First-principles data

At the r²SCAN level, strontium aluminum oxide (Sr2Al2O5) (No. 9) shows a density of 4.20 g/cm³, an energy above the lowest-energy combination of other phases of 34 meV per atom and an E_coh per atom of 6.00 eV/atom.